Computed values

crystal & system & method & remark & (-1/-2) charge transition level above the VBM of amorphous ZrO$_2$ [eV] & E$_{CBM}$(a-ZrO$_2$) − ε(-1/-2) [eV] & (-1/-2) charge transition level above the VBM of amorphous Al$_2$O$_3$ [eV] & E$_{CBM}$(a-Al$_2$O$_3$) − ε(-1/-2) [eV] \\
\hline
O interstitial near the amorphous ZrO$_2$/amorphous Al$_2$O$_3$ interface & 4.4 Å into the amorphous ZrO2 from interface 2, bonded to 2 O + 1 Zr at charge +2, bonded to 3 Zr at charge -2 & DFT-HSE06 & one site in one model; a metastable level; includes a wider rearrangement of the stack; the defect moves or rebonds away from this site; its depth differs with its charge; this method missed its lab check & 1.59 & 3.47 & 1.21 & 4.23 \\